Computed values

formula, system, functional, remark, result
Al_Hf defect at the head-to-tail 90° (011) domain wall in Pca21 Hf0.5Zr0.5O2, "a twin that exchanges b and c, by the operation (a,c,b), cations ordered in planes that alternate along a, charge -1, defect at (0, 0, 0) of the non-polar parent's cell, one defect per 75 Å² of wall, wall moving with oxygen staying in its cation tetrahedron", PBEsol on r2SCAN+rVV10 geometries, "not checked against measurements; the periodic cell distorts the wall's potential step; the wall slides freely from some places; uncorrected for its images' field, which can attract the wall", "largest overall uphill energy for the domain wall to get past the defect, easier of the two directions 0.319 eV; highest overall energy barrier for domain-wall motion past the defect in the harder direction 0.370 eV"
dissociative ionization of gaseous C2F5COF into CF3CF2CO + F⁺ + 2 e⁻ by electron impact, parent molecule: pentafluoropropionyl fluoride, ωB97M-V//ωB97X-D3(BJ), -, thermochemical reaction threshold ΔE(0 K) 22.50 eV